Computed values

With r2SCAN+rVV10, we obtain for a free-standing (001) film of 6 cation layers cut from tetragonal (P42/nmc) Hf0.5Zr0.5O2 (indexed on a 3.6 × 3.6 × 5.2 Å cell, Hf and Zr in alternate planes, at +1.5% biaxial strain, bare, held to its symmetry) (remark: not checked against measurements; keeps its phase only while its symmetry is held) an effective coordination number in cation layer 1 (counted from the surface, mean of both faces) of 4.7, an effective coordination number in cation layer 2 (counted from the surface, mean of both faces) of 5.7 and an effective coordination number in cation layer 3 (counted from the surface, mean of both faces) of 6.2.
Calculations on a free-standing (112) film of 8 cation layers cut from tetragonal (P42/nmc) ZrO2 (indexed on a 3.6 × 3.6 × 5.2 Å cell, with 1 × (O replaced by 2 F) on each face per 37 Å² cell) with r2SCAN+rVV10 (remark: not checked against measurements; it may have no barrier to the lower form; only metastable) yield an effective coordination number in cation layer 1 (counted from the surface, mean of both faces) of 5.6, an effective coordination number in cation layer 2 (counted from the surface, mean of both faces) of 6.1, an effective coordination number in cation layer 3 (counted from the surface, mean of both faces) of 6.8 and an effective coordination number in cation layer 4 (counted from the surface, mean of both faces) of 6.4.